Computed values

With DFT-r2SCAN, we obtain for the 119Sn Mössbauer spectrum of monoclinic AgCu2SnF8 (space group C2/m, #12) a chemical isomer shift of tin relative to SnO2 or CaSnO3 of -0.14 mm/s, a Sn quadrupole splitting of -0.18 mm/s, a principal EFG component Vzz at the Sn site of 2.04 ×10²¹ V/m² and an electric field gradient asymmetry η at the tin nucleus of 0.66.
With DFT-r2SCAN, we obtain for the 119Sn Mössbauer spectrum of orthorhombic YMg14Sn (space group Amm2, #38) a chemical isomer shift of tin relative to SnO2 or CaSnO3 of 2.11 mm/s, a Sn quadrupole splitting of 1.62 mm/s, a principal EFG component Vzz at the Sn site of -19.1 ×10²¹ V/m² and an electric field gradient asymmetry η at the tin nucleus of 0.35.
Calculations on the 119Sn Mössbauer spectrum of triclinic SnH6C2OSF2 (space group P-1, #2) with r2SCAN+rVV10 yield a chemical isomer shift of tin relative to SnO2 or CaSnO3 of 3.20 mm/s, a Sn quadrupole splitting of 2.22 mm/s, a principal EFG component Vzz at the Sn site of -26.7 ×10²¹ V/m² and an electric field gradient asymmetry η at the tin nucleus of 0.07.
Calculations on the 119Sn Mössbauer spectrum of monoclinic TlSnBrF2 (space group P21/m, #11) with r2SCAN+rVV10 yield a chemical isomer shift of tin relative to SnO2 or CaSnO3 of 3.57 mm/s, a Sn quadrupole splitting of 2.10 mm/s, a principal EFG component Vzz at the Sn site of -25.1 ×10²¹ V/m² and an electric field gradient asymmetry η at the tin nucleus of 0.21.
With r2SCAN+rVV10, we obtain for the 119Sn Mössbauer spectrum of antiperovskite Nd3SnN a chemical isomer shift of tin relative to SnO2 or CaSnO3 of 1.70 mm/s and a Sn quadrupole splitting of 0.00 mm/s.
With DFT-r2SCAN, we obtain for the 119Sn Mössbauer spectrum of orthorhombic YInGaSn (space group Pmmm, #47) a chemical isomer shift of tin relative to SnO2 or CaSnO3 of 2.18 mm/s, a Sn quadrupole splitting of -1.23 mm/s, a principal EFG component Vzz at the Sn site of 14.9 ×10²¹ V/m² and an electric field gradient asymmetry η at the tin nucleus of 0.02.
With r2SCAN+rVV10, we obtain for the 119Sn Mössbauer spectrum of rhombohedral SnSb6Te10 (space group R-3m, #166) a chemical isomer shift of tin relative to SnO2 or CaSnO3 of 3.43 mm/s, a Sn quadrupole splitting of -0.03 mm/s, a principal EFG component Vzz at the Sn site of 0.34 ×10²¹ V/m² and an electric field gradient asymmetry η at the tin nucleus of 0.00.
Calculations on the 119Sn Mössbauer spectrum of LaCu9Sn4 (space group I4/mcm) with DFT-r2SCAN yield a chemical isomer shift of tin relative to SnO2 or CaSnO3 of 1.57 mm/s, a Sn quadrupole splitting of -0.97 mm/s, a principal EFG component Vzz at the Sn site of 11.5 ×10²¹ V/m² and an electric field gradient asymmetry η at the tin nucleus of 0.30.
With DFT-r2SCAN, we obtain for the 119Sn Mössbauer spectrum of tetragonal BaAu2GaSn (space group I-4m2, #119) a chemical isomer shift of tin relative to SnO2 or CaSnO3 of 2.05 mm/s, a Sn quadrupole splitting of 0.87 mm/s, a principal EFG component Vzz at the Sn site of -10.5 ×10²¹ V/m² and an electric field gradient asymmetry η at the tin nucleus of 0.00.
Calculations on the 119Sn Mössbauer spectrum of orthorhombic La3Al2Sn2 (space group Immm, #71) with DFT-r2SCAN yield a chemical isomer shift of tin relative to SnO2 or CaSnO3 of 1.81 mm/s, a Sn quadrupole splitting of 0.57 mm/s, a principal EFG component Vzz at the Sn site of -6.90 ×10²¹ V/m² and an electric field gradient asymmetry η at the tin nucleus of 0.02.
Calculations on the 119Sn Mössbauer spectrum of cubic YPt4Sn12 (space group Im-3, #204) with DFT-r2SCAN yield a chemical isomer shift of tin relative to SnO2 or CaSnO3 of 2.13 mm/s, a Sn quadrupole splitting of 0.85 mm/s, a principal EFG component Vzz at the Sn site of -9.62 ×10²¹ V/m² and an electric field gradient asymmetry η at the tin nucleus of 0.62.
With r2SCAN+rVV10, we obtain for the 119Sn Mössbauer spectrum of tetragonal ordered HgSn0.5Si0.5As2 (space group I-4, #82) a chemical isomer shift of tin relative to SnO2 or CaSnO3 of 1.88 mm/s, a Sn quadrupole splitting of 0.08 mm/s, a principal EFG component Vzz at the Sn site of -0.92 ×10²¹ V/m² and an electric field gradient asymmetry η at the tin nucleus of 0.00.
With r2SCAN+rVV10, we obtain for the 119Sn Mössbauer spectrum of rhombohedral KSn2P2 (space group R-3m, #166) a chemical isomer shift of tin relative to SnO2 or CaSnO3 of 2.18 mm/s, a Sn quadrupole splitting of 0.46 mm/s, a principal EFG component Vzz at the Sn site of -5.53 ×10²¹ V/m² and an electric field gradient asymmetry η at the tin nucleus of 0.00.
With r2SCAN+rVV10, we obtain for the 119Sn Mössbauer spectrum of monoclinic Na3Sn2TaSe6 (space group C2/m, #12) a chemical isomer shift of tin relative to SnO2 or CaSnO3 of 3.55 mm/s, a Sn quadrupole splitting of -0.11 mm/s, a principal EFG component Vzz at the Sn site of 1.27 ×10²¹ V/m² and an electric field gradient asymmetry η at the tin nucleus of 0.30.
With DFT-r2SCAN, we obtain for the 119Sn Mössbauer spectrum of hexagonal ScRhSn (space group P63/mmc, #194) a chemical isomer shift of tin relative to SnO2 or CaSnO3 of 1.60 mm/s, a Sn quadrupole splitting of -2.16 mm/s, a principal EFG component Vzz at the Sn site of 26.0 ×10²¹ V/m² and an electric field gradient asymmetry η at the tin nucleus of 0.00.
With r2SCAN+rVV10, we obtain for the 119Sn Mössbauer spectrum of orthorhombic C8H16Br4S4Sn (space group Cmcm, #63) a chemical isomer shift of tin relative to SnO2 or CaSnO3 of 1.18 mm/s, a Sn quadrupole splitting of -0.45 mm/s, a principal EFG component Vzz at the Sn site of 4.97 ×10²¹ V/m² and an electric field gradient asymmetry η at the tin nucleus of 0.79.